Crystal; Symmetry; Case; Functional; Result
Ti2Ta4C3; P3m1; -; LDA; N(E) within ~0.2 eV of E_F 0.744 states/eV per atom
Co3Si; Pm-3m; +1.5% biaxial strain in the (111) plane, other dimensions held; LDA (VWN); "N(E) within ~0.2 eV of E_F 1.759 states/eV per atom; average Fermi velocity 1.432 10⁵ m/s; spin polarization ratio near the Fermi energy -47.33 %; highest spin magnetic moment among all atomic sites 0.869 Bohr magnetons"